C-type Sc₂O₃, interstitial hydrogen next to an oxygen vacancy by DFT-HSE06 (remark: at or just beyond a band edge in HSE06) -> (-/2-) defect level above the top of the valence band 5.75 eV, (-/2-) defect level below the bottom of the conduction band -0.06 eV
Li4Ta3NbO12 [R3], Mg on Li's site, site 3a at 0 0 0.75, in the growth that favours it most by r2SCAN with HSE06 band edges (remark: further charges may be stable) -> formation energy at the VBM for charge state +1 -3.89 eV
Al₂MgSiN₄ [#121], (1 1 0) face, terminated by MgSiN₂ over N, from the bulk band edges by DFT-r2SCAN -> E_vac − E_CBM 1.90 eV
Zr₈Si [#139], (1 1 0) face, terminated by 2 Zr over Zr by DFT-r2SCAN -> scalar surface stress ½ Tr f (positive if tensile) 2.0 N/m
GeP [#166] by r2SCAN+rVV10 -> nearest-neighbour bond length d(Ge–P) 2.34 angstrom
CoAg₂Ba₂O₂Se₂ [#139], (1 0 5) face, terminated by a half layer of O over Ag by DFT-r2SCAN -> Δz of surface O (positive away from the slab center) -0.51 angstrom
Sr₃BO₃P [#194], beryllium atom occupying a boron lattice site by r2SCAN with HSE06 band edges (remark: further charges may be stable) -> (0/-) defect level above the top of the valence band 0.43 eV, (0/-) defect level below the bottom of the conduction band 2.48 eV
WOF₃ [#19], (1 0 1) face, terminated by F over a half layer of F, F, F and W by r2SCAN+U -> Δz of surface F (positive away from the slab center) -0.06 angstrom